Pb2CdO2I2 (C2/m) was studied in r2SCAN+rVV10, where its electron effective mass equals 0.47 m_e.